First-principles data

Ga2Au2Sr (space group Cmme), Hg_Ga defect (5-fold site), 1/12 substitution by HSE06 => density of states within about 0.4 eV of the Fermi energy 0.367 states/eV per atom
ZrHf2N4 (space group Cmcm), Hf_Zr (q = 0) defect, 42-atom supercell, referenced to the pure elements by PBEsol => E_form 0.03 eV
Al9Ni5Co (space group R3) by MEAM (force field) => bulk modulus B 118 GPa
Ga3Co2RhZr3, slab model of the (10-10) surface, slab thickness of about 12 Å, indexed in the ordered cell, Co atoms nearest the surface replaced with Mn by HSE06 (remark: doubtful: the result may owe much to the strain of another method's geometry) => density of states within about 0.2 eV of the Fermi energy 0.445 states/eV per atom, spin polarization around the Fermi energy -8.39 %, max. atomic spin moment ms 3.176 μB